First-principles data

[transition-state theory on r2SCAN+rVV10 (no better than guessing on published processes)] bare (100)-oriented TiN relative to amorphous Si3N4 with surface group densities of 4.3 nm⁻² for NH2 and 4.3 nm⁻² for NH, initial uptake of bis(ethylcyclopentadienyl)ruthenium after the inhibitor trimethoxy(propyl)silane (100 Pa; a layer with a one-molecule gap in each cell wherever it stays), gas-phase precursor at a pressure of 10 Pa (remark: this method missed its lab check on sticking probabilities; first steps on ideal surfaces, not a film's selectivity; one patch of a glass that a learned potential made; the limits are for a further step that takes 1 s or no time; the slab has a lower form; this approach missed its lab check on selectivity): lower limit of log10 of the uptake rate on TiN(100) over that on Si3N4 (250 °C) = 13.5, lower limit of log10 of the uptake rate on TiN(100) over that on Si3N4 (350 °C) = 11.4, upper limit of log10 of the uptake rate on TiN(100) over that on Si3N4 (250 °C) = 17.7, upper limit of log10 of the uptake rate on TiN(100) over that on Si3N4 (350 °C) = 15.0